Calculated properties

Al₉Fe₂ in P2₁/c, no. 14, (111)-oriented surface by r²SCAN -> E_surf 1.31 J/m^2